First-principles data

Calculations on a surface O atom (bonded to 2 Ga, and to C of the adsorbate; 0.9 Å above the adsorbate-free surface's top heavy atom) beside intact adsorbed acetic acid on bare β-Ga2O3(010) (coverage 0.73 per nm²) with r2SCAN+rVV10 (remark: the surface is metastable, as it has a lower form; at best metastable, as a reacted form is lower; a bond of the surface opens) yield a shortest O-Ga bond distance of 1.91 Å, a largest bond length d(O–Ga) of 1.99 Å and an O–C(ads) bond length of 1.47 Å.